Compound & Space group & Case & Method & Remark & Result \\
\hline
α-calcium fluoride & - & Ni interstitial defect & r2SCAN with HSE06 band edges & a lower state may be missing; less sure for a partly filled d or f shell; an unsure finite-size correction; the host's gap may be too narrow & transition level above valence band (+2/+1) 4.57 eV; transition level below conduction band (+2/+1) 4.88 eV \\
Si(100)-(2×1), with one OH and one H on each dimer, and every OH on the same side of the row & - & C atom (bonded to 3 H and C; one of 2 alike) of intact adsorbed AlMe2(OiPr), coverage 0.85 per nm² & r2SCAN ΔSCF on r2SCAN+rVV10 geometries & not checked against measurements & core-level C 1s binding-energy shift (relative to C bonded to 3 H and C in gaseous AlMe2(OiPr)) -1.32 eV; initial-state part of the C 1s shift (relative to C bonded to 3 H and C in gaseous AlMe2(OiPr)) -0.18 eV; final-state (screening) part of the C 1s shift (relative to C bonded to 3 H and C in gaseous AlMe2(OiPr)) -1.14 eV \\
cod adsorbed on Cu(111) & - & cod: 1,5-cyclooctadiene & optB88-vdW//rev-vdW-DF2 & the same calculation in rev-vdW-DF2 missed its lab check & adsorption energy (negative if bound) -0.85 eV; formation energy (against CH4(g) and H2(g)) 7.27 eV \\
Os & P63/mmc & O trapped at a vacancy, O next to 3 Os, including the vacancy's formation, O taken from O2 gas & r2SCAN+rVV10 on rescaled r2SCAN geometries & not checked against measurements & solution energy (without zero-point energy) 2.35 eV; solution energy (with zero-point energy from r2SCAN) 2.40 eV \\
sapphire (aluminium oxide) & - & Se substitutional on O, overall spin moment 1 μB when the defect charge is +3, 0 μB when it is +2, metastable arrangement when it is +3 & DFT (r2SCAN) & one charge is never the lowest (negative U); such barriers missed their lab check, and real ones can be far lower & classical capture barrier from the configuration-coordinate curves (hole capture at charge +2) 0.09 eV; Marcus capture barrier (hole capture at charge +2) 0.10 eV \\
wurtzite-type Al$_{0.75}$Sc$_{0.25}$N doped with silicon on 2.08% of the cation sites and carbon on 2.08% of the anion sites & - & cell and ions relaxed to zero stress, single Al$_{35}$Sc$_{12}$SiCN$_{47}$ SQS cell & r2SCAN+rVV10 & - & effective coordination number of Al 4.0; mean bond length of Al 1.904 Å; effective coordination number of Sc 4.0; mean bond length of Sc 2.074 Å; effective coordination number of Si 4.0; mean bond length of Si 1.808 Å \\
wurtzite AlN with 41.7% Sc on the cation sublattice & - & (0001) film, in-plane biaxial strain +1%, a single quasi-random Al$_{28}$Sc$_{20}$N$_{48}$ configuration & DFT (r2SCAN) & not checked against measurements & lattice constant a 3.340 Å; lattice constant c 4.924 Å \\
adsorbed CH$_{3}$CH on Ru(0001) & - & - & rev-vdW-DF2 & - & shortest bond from adsorbate C to surface Ru 2.08 Å; shortest bond from adsorbate H to surface Ru 1.75 Å; longest C-H bond length within the adsorbate 1.26 Å; C-C bond length within the adsorbate 1.52 Å \\
pristine GaAs(110) & - & Cl atom (bonded to Mo; one of 2 alike) of intact adsorbed MoO2Cl2, surface concentration Γ = 0.74 nm⁻² & PBEsol ΔSCF on r2SCAN+rVV10 geometries & not checked against measurements; less sure, as electrons probably drifted into a level that the hole pulls down & core-level Cl 2p3/2 binding-energy shift (relative to Cl bonded to Mo in gaseous MoO2Cl2) -3.29 eV \\
[In(CH$_{3}$N$_{5}$)(OH)(H$_{2}$O)$_{4}$]²⁺ complex in water & - & octahedral, singlet, ligand bound by 1 ring N, protonated at ring N; ligand, in any protonation state: 5-aminotetrazolate & B3LYP-D4/C-PCM with 12 explicit outer waters & - & mean bond length from In to the ligand's ring N 2.264 Å; mean bond length from In to hydroxide 2.106 Å; mean bond length from In to water 2.231 Å; number of hydrogen bonds donated to the outer waters 10; number of hydrogen bonds accepted from the outer waters 3 \\
splitting of surface-bound H$_{2}$O into surface-bound OH and H on the molybdenum (110) surface already carrying 2.3 cyclopentadienyl ligands per square nanometer & - & surface cell area 1.75 nm² & RPBE//rev-vdW-DF2 & any barrier to entering the layer is left out & energy of the transition state relative to the gas-phase reactant 0.44 eV \\
4-layer MoS$_{2}$ with AbA BcB CaC BcB stacking & - & stacking sequence read from the bottom up, capital letters denote anions & DFT (LDA) & not checked against measurements; the LDA lacks long-range dispersion & interlayer binding energy (per interface) 12.64 meV/Å² \\